Calculated properties

When an O atom (bonded to 4 In at 2.12 to 2.47 Å) in In-Ga-Zn oxide (amorphous, 2:1:1 metal atomic ratio) (defect-free, quenched sample 3) is calculated with HSE06 on r2SCAN geometries (remark: such values missed their lab check; a learned potential made the glass), the ¹⁷O quadrupole coupling constant (C_Q) is 3.24 MHz.